Computed values

## clean α-Al$_2$O$_3$(1$\bar{1}$02) surface, surface Al atom (bonded to 5 O, and to N of the adsorbate; 0.2 Å below the adsorbate-free surface's top heavy atom) beside intact adsorbed aniline, surface concentration Γ = 0.82 nm⁻²
PBEsol ΔSCF on r²SCAN+rVV10 geometries results
remark: its calibration, in a metal, may not carry over
Al 2p3/2 binding energy (referenced to the vacuum level of the adsorbate-free surface, calibrated to one measured line): 78.93 eV

## cubic Ag (silver) (Fm$\bar{3}$m), substitutional W (Ag site) at the 1/2⟨110⟩ dislocation of edge character, 1/2⟨110⟩(111) slip system, dislocation line along ⟨112⟩, one defect every 9.9 Å along the dislocation
PBEsol results
shortest interatomic distance to W in the bulk crystal: 2.83 Å
Löwdin charge of W in the bulk: -0.36 e

## O vacancy with 2 N in place of 2 O beside it near the interface of Al2O3 on Si(001), a-Al$_2$O$_3$ region, 0.2 Å from interface 1 (top face of Si(001) facing Al$_2$O$_3$)
r2SCAN results
remark: one site in one model; a metastable level in HSE06; its rebonding leaves an atom further out short of a bond; its depth differs with its charge; the same calculation in HSE06 missed its lab check
trap energy E$_T$ − E$_V$ for the +1/0 transition, referenced to the Si valence band: 0.15 eV
trap energy E$_T$ − E$_V$ for the 0/-1 transition, referenced to the Si valence band: 0.23 eV

## hexagonal lanthana, nearest-neighbor Ge$_{La}$–Si$_{La}$ pair, q = +1, S = 1/2, approximately C1 symmetry
HSE06 results
remark: this charge is never the stable one
combined contribution of all germanium atoms to the net spin magnetisation: 0.50 electrons
combined contribution of all lanthanum atoms to the net spin magnetisation: 0.03 electrons
combined contribution of all oxygen atoms to the net spin magnetisation: 0.48 electrons
combined contribution of all silicon atoms to the net spin magnetisation: 0.00 electrons

## a single Ru adatom at an A step (with a square microfacet), with Mn in every third site of its edge, of Ru(0001)
PBEsol results
remark: the added element's arrangement is assumed
shortest distance to an Ru atom at the bottom of the step: 2.45 Å
q$_{Bader}$ at the step foot: -0.04 e
size of the Hirshfeld local spin moment at the step foot: 0.00 Bohr magnetons

## reaction AlH3(N(CH3)3)* → AlH2(N(CH3)3)* + H* on Mo(110) precovered with 2.3 acac per nm², 1.75 nm² cell, acac: acetylacetonate
harmonic transition-state theory on optB88-vdW//rev-vdW-DF2 results
remark: the same calculation in rev-vdW-DF2 missed its lab check on clean surfaces' barriers; the layer has a lower arrangement that the search missed; may be too fast, as any rise to the separated fragments isn't counted
common logarithm of the reaction probability per surface collision from the gas phase at 300 °C, layer blocking not included: 0.0

## bilayer of H-WSTe (Te-W-S from the bottom) on H-WSTe (S-W-Te from the bottom) in AbA BcB stacking, site order: bottom to top, uppercase = anion
rev-vdW-DF2 results
remark: not checked against measurements
valence band edge referenced to the upper vacuum level: -5.937 eV
conduction band edge with respect to the vacuum level above the slab: -4.853 eV

## 4H-SiC (P63mc), B on C's site next to a vacancy of Si, on the hexagonal site of C and the quasi-cubic site of Si, net spin 1 μB at charge -2 and 0 μB at charge -3
DD-r²SCAN results
remark: the same atoms are lower as another defect; such values missed their lab check
classical (Franck-Condon) emission energy for radiative electron capture at charge -2: 0.32 eV
vertical optical transition energy for electron ionization at q = -3: 1.02 eV
photon energy of vertical emission on hole capture at charge -3, if radiative: 2.48 eV
vertical photoionization energy for hole emission from charge state -2: 3.18 eV

## zinc-blende GaAs (F-43m), interstitial Co, in its lowest form at each charge
r2SCAN results
relaxation volume ΔV$_{rel}$ of the +1 charge state, Fermi energy at the valence band edge: 6.7 Å3
V$_{rel}$ (q = +1, E$_F$ = CBM): 24.4 Å3
change in formation energy per unit tensile biaxial strain in the (001) plane for charge state +1 with the Fermi level at the valence band maximum: -34 meV/%
slope of defect formation energy vs. tensile strain, uniaxial stress along [110], charge +1, Fermi level at the valence band edge: -17 meV/%

## zircon-type hafnium silicate, nearest-neighbor P$_{Si}$–V$_{Hf}$ pair, charge 0, spin 1/2, about C1 symmetry, nucleus: O with 1 Si at 1.63 Å and 2 Hf at 2.10 to 2.33 Å, 2.76 Å from the atom with the most spin
r²SCAN on HSE06 geometries results
remark: this charge is never the stable one
Voronoi spin population of the atom: 0.039 electrons

## F diffusion along the Rh(111)/Ti-terminated TiN(111) coincidence interface, 16:13 lattice match, 13.9° rotation, strains of -0.4% and -0.4% in TiN
PBEsol results
remark: the same calculation in r2SCAN missed its lab check; an idealized interface
relative stability of substitutional F (energy above the lowest-energy F state there): 0.20 eV
energy of the F–vacancy pair on the Rh lattice sites above the F ground-state configuration there: 0.93 eV
excess energy of F on an interstitial site over the most favorable F configuration there: 0.00 eV

## wurtzite ZnO(10$\bar{1}$0) face after fluorination to 11.9 F atoms per nm², surface Zn atom (bonded to 2 F and O, and to O of the adsorbate; 0.2 Å below the adsorbate-free surface's top heavy atom) beside intact adsorbed iPrOH, surface concentration Γ = 0.75 nm⁻²
r²SCAN+rVV10 results
remark: the surface is metastable, as it has a lower form; a bond of the surface opens
length of the shortest zinc–fluorine bond: 1.90 Å
d$_{max}$(Zn–F): 1.96 Å
zinc–oxygen bond length: 1.94 Å
Zn–O bond length to the adsorbate: 1.98 Å

## CH$_2$-bridged OSG (SiCOH) with CH$_2$ at 25% of the bridging sites (modeled as Si$_{32}$C$_{16}$O$_{48}$H$_{32}$), reaction Si-C + HBr → Si-Br + H-C of one molecule with one Si-C bond, representative scissile bond of 1.85 Å, attacked Si center bearing 2 O and 2 C, departing C bearing 2 H and 2 Si, angled 109°, 109° and 110° from that bond
transition-state theory on r²SCAN+rVV10 results
remark: not checked against measurements; the glass is a bond-switching model; no tunnelling or back reaction
log10(A/s⁻¹) at 900 °C (ZPE term included in A): 12.8

## WS$_2$ (tungsten disulfide), primary knock-on sulfur atom, 2H, atom with 3 W neighbours, 150-atom supercell, 0 K, lattice constants from r2SCAN+rVV10, PKA direction ≈3° from [0001], 47° from the direction to a bonded neighbour, path passing 0.2 Å from the S atom 3.1 Å along it, one MD run with a 35.7 eV PKA
RPBE on r²SCAN geometries results
remark: not checked against measurements
stored defect energy after relaxation: 6.38 eV

## TiN(001)/a-SiO$_2$/TiN(001) stack with 1.7 extra O atoms per nm², Ti atom (bonded to 1 O at 1.92 Å and 4 N at 1.99 to 2.33 Å; 2.3 Å from the defect's centre; 0.3 Å outside the electrode's outer plane) at an N vacancy (in the electrode's outer plane) in a stack
r²SCAN ΔSCF results
remark: atoms' shifts narrowly missed their lab check; one small model of the interface
defect-induced shift in the Ti 2p binding energy of the same atom: -0.25 eV

## Y on Zr's site in amorphous Ni50Zr50, mean over sites
RPBE on r²SCAN geometries results
remark: not checked against measurements; a learned potential made the glass; only 2 sites gave a value
substitutional defect formation energy (bulk Y and bulk Zr reservoirs): 0.39 eV